DFT results

NiRu2W (No. 123) by AM05 -> atomic volume 13 Å³/atom
Ca2LaO6Ta (No. 148), external pressure of 10 GPa by OFR2 -> calculated energy gap 3.8 eV
HfInTi2 (No. 47) by PET-MAD-S 1.6 (machine-learned potential) -> bulk modulus K 95 GPa
Ag2F6Sn (No. 162) by r2SCAN -> min. optical phonon freq. at Γ (imag. as negative) 13.09 cm⁻¹, direction-averaged optical dielectric constant 2.641, orientationally averaged refractive index in the long-wavelength limit 1.625
AlC2Hf (No. 123), uniaxially strained by +2.4% along [001] by WC -> min. optical phonon freq. at Γ (imag. as negative) 122.4 cm⁻¹
Ga4N2AsSb (P3m1) by HSE06 -> atomic volume 18 Å³/atom
Br2I4InNa2Sc (No. 2) by PBEsol -> Debye temperature (elastic) 124.7 K
P3SbSn2Zn2 (No. 5) by PBEsol -> E_form -0.1 eV/atom
Na2AuCoO4 (Cm), +1.5% biaxial strain in the (100) plane by AM05+U -> net spin moment 0.0 Bohr magnetons per atom
NaScSe2 (No. 122) by DD-r2SCANH -> calculated min. direct gap 4.505 eV
Ag2CdO4Zr (No. 82) by r2SCAN (remark: without LO-TO splitting) -> highest phonon wavenumber at q = 0 (without LO–TO splitting) 697 cm⁻¹
AuCoCu (No. 156), (11-20) biaxial strain, ε = +2% by r2SCAN+rVV10 -> DOS within ~0.2 eV of EF 0.653 states/eV per atom, mean magnitude of the group velocity on the Fermi surface 4.533 10⁵ m/s, degree of spin polarisation around EF -58.68 %, largest local magnetic moment (spin contribution) 2.066 μ_B, total energy per atom referenced to zero strain 8.346 meV atom⁻¹, average in-plane stress (tensile positive) 4.884 GPa